Calculated properties

GeSe₂, neutral antisite Se on the Ge sublattice in a sheet, 36 atoms per supercell / PBE / ionization potential 5.61 eV
Hf3SiO8 (space group Cmmm), (100) surface, 9.9 Å film / PBEsol / ionization potential 6.42 eV
trigonal AlGaInP₃(112̄0) surface (space group P3m1), 8.0 Å thin film / HSE06@PBE / ionization potential 5.91 eV
zinc-blende InN(110) surface, 7.1 Å thin film / r2SCAN / ionization potential 5.39 eV
rock-salt PbSe (space group Fm-3m), (001) surface, 6.2 Å film / PBE / ionization potential 4.48 eV
GaInAs₂, (100)-oriented film, thickness ≈ 12 Å, indexed as {11-20} in the underlying hexagonal cell, Sb substituted for the outermost As / HSE06 / ionization potential 5.26 eV
baddeleyite-type HfO₂(010) surface, 10.3 Å thin film / PBEsol / ionization potential 3.64 eV
zinc-blende SiGe(110) surface, 9.9 Å slab, dangling bonds saturated with H / HSE06@PBE / ionization potential 4.88 eV